Measurements on Sc2S3 (Fddd) find a band gap of 2.8 eV. r2SCAN meta-GGA predicts that discandium trisulfide (Sc2S3) in Fddd has a theoretical smallest valence-to-conduction band gap at the same k-point of 1.425 eV.

r2SCAN meta-GGA gives GeC2N4 in Pn-3m a mean atomic volume of 23.0 Å^3/atom.

GGA-PBEsol gives Cs2N3Br in P4/mbm an arithmetic mean of the Voigt and Reuss shear moduli of 8.87 GPa, a Hill Young's modulus E_H of 22.53 GPa, an elastic constant C11 of 28.20 GPa, an elastic constant C12 of 11.98 GPa and an elastic constant C13 of 9.64 GPa.

PBE0 predicts that cubic potassium chlorostannate in Fm-3m (under uniaxial strain of -2.25% in the [110] direction) has a theoretical smallest valence-to-conduction band gap at the same k-point of 4.418 eV.